Calculated properties

At the HSE level, the Ba_{Al} defect in tetragonal Al2SbAs (P-4m2) (chemically ordered alloy) shows a dNN(Ba–Sb) at q = +1 of 3.13 angstrom, an off-center displacement of Ba (charge state +1) of 1.10 angstrom, a dNN(Ba–As) at q = 0 of 3.01 angstrom, an off-center displacement of Ba (charge state 0) of 0.80 angstrom, a dNN(Ba–As) at q = -1 of 3.01 angstrom and an off-center displacement of Ba (charge state -1) of 0.89 angstrom.